Calculated properties

PET-OMat-S (machine-learned potential) gives monoclinic AgIn₄AuSn₄ [C2, #5] (ε_biax = +1.6% in the (010) plane) a strain energy E_s of 1.712 meV per atom and an avg. in-plane stress (+ = tension) of 0.594 GPa.
PBE+D3(BJ) gives InAlO3 [R3m] an electron band mass of 0.19 mₑ.